Computed values

When YAg2In in Fm-3m is calculated with LDA, the near-Fermi-level density of states (DOS, window half-width ≈ 0.2 eV) is 0.331 states/eV per atom and the average electron speed at the Fermi level is 7.411 10⁵ m/s.